| Formula | System | Method | Remark | Initial-state In 1s binding-energy shift (relative to its element's mean in the defect-free film) [eV] | Initial-state In 1s binding-energy shift (relative to the same atom without the defect) [eV] |
|---|---|---|---|---|---|
| amorphous oxide of In and Zn in the atomic ratio 1:2 | In atom (bonded to 6 O; 3.31 Å from the defect) at interstitial H (charge -1; as a hydroxyl; nearest metals Zn at 2.2 Å, In at 2.5 Å, Zn at 2.5 Å, Zn at 2.6 Å and Zn at 2.7 Å) | r²SCAN | not checked against measurements; a learned potential made the glass; it may ionize in a larger cell; metals trap two of the electrons, and in HSE06 such forms are almost never as stable as charge +1; includes a lasting rearrangement of the glass; without the cell's charged background, about 0.2 eV higher per unit of positive charge; with the core hole its sign may differ | 0.14 | -0.06 |